Computed values

Crystal; Space group; Functional; Result; experimental value
TaNBr2; P21/m; HSE06; atomic volume 34.7 Å³/atom; -
RbAu2Br3; Imm2; r²SCAN+rVV10; atomic volume 32.4 Å³/atom; -
Y₂MgF₈; C2/m; r2SCAN; ΔE_f -4.27 eV/atom; -
barium aluminum oxide; R3; r2SCAN; "crystallographic density D_x 3.80 g/cm³; E_coh 6.20 eV/atom"; BaAl2O4 (P63): density 3.99 g/cm³
SrFeO3; C2/m; r2SCAN; calculated minimum direct band gap 0.35 eV; -
La₂NiCrO₆; P2₁/c; r2SCAN; "largest site-resolved magnetic moment 1.74 Bohr magnetons; magnetization 0.40 T; E(lowest non-FM order) − E(FM) 5 meV per magnetic atom"; -
FeGa₂Se₄; I4̄; r²SCAN+rVV10; magnetic moment 0.00 μB/atom; -
K2NiBr6; P63mc; r²SCAN+rVV10; magnetic moment 0.00 μB/atom; -